Simulation summary

SiH4 adsorbed on Si0.5Ge0.5(100)-(2×1), with one Cl on each dimer atom, coverage 0.82 per nm², intact
functional: HSE06-D3//r2SCAN+rVV10
remark: not checked against measurements; one random arrangement of the alloy
electronic adsorption energy ΔE_ads, exothermic negative: -0.18 eV

H2S on an otherwise clean Rh(111) surface, non-dissociative adsorption, θ = 1.01 nm⁻²
functional: RPBE
remark: the same calculation in r2SCAN+rVV10 missed its lab check; at best metastable, as a reacted form is lower in r2SCAN+rVV10
electronic adsorption energy ΔE_ads, exothermic negative: -0.38 eV

SF6 adsorbed on hydroxylated monoclinic HfO2(-111), with 2.3 terminal OH and 2.3 bridging OH per nm², coverage 0.76 per nm², intact
functional: rev-vdW-DF2//r2SCAN+rVV10
remark: not checked against measurements
electronic adsorption energy ΔE_ads, exothermic negative: -0.29 eV

WCl5 adsorbed on AlN(0001) with NH2 on 3/4 of the top Al atoms and NH3 on the remaining 1/4, non-dissociative adsorption, θ = 1.00 nm⁻²
functional: RPBE-D3//r2SCAN+rVV10
remark: not checked against measurements; the slab has an unscreened polarization field; a bond of the surface opens
electronic adsorption energy ΔE_ads, exothermic negative: -1.00 eV

SiCl3I adsorbed on Si-terminated TiSi2(111) (Strukturbericht C54)
functional: rev-vdW-DF2
remark: this method missed its lab check
adsorbate binding energy (negative = attractive): -0.46 eV
formation energy ΔE_f with respect to gaseous HCl, SiH4, HI and H2: -3.46 eV

dicobalt hexacarbonyl tert-butylacetylene adsorbed on amorphous Si3N4 with 4.3 NH2 and 4.3 NH per nm², non-dissociative adsorption, θ = 0.43 nm⁻²
functional: HSE06-D3//r2SCAN+rVV10
remark: not checked against measurements; one small patch, and a learned potential made the glass; the surface is metastable, as it has a lower form
electronic adsorption energy ΔE_ads, exothermic negative: -0.98 eV

bis(N,N'-diisopropylacetamidinato)nickel adsorbed on bare NiSi(010), in the setting Pnma, whose b is the shortest axis, non-dissociative adsorption, θ = 0.44 nm⁻²
functional: r2SCAN+rVV10
remark: not checked against measurements; partly dissociated, with a bond stretched by over 18%; the thin slab distorts; the surface is metastable, as it has a lower form
electronic adsorption energy ΔE_ads, exothermic negative: -3.80 eV

AlMe2Cl adsorbed on α-cristobalite SiO2(101) with 4.9 F per nm², non-dissociative adsorption, θ = 0.61 nm⁻²
functional: r2SCAN+rVV10
remark: not checked against measurements; counts from the monomer, though the vapour can be largely dimers
electronic adsorption energy ΔE_ads, exothermic negative: -0.64 eV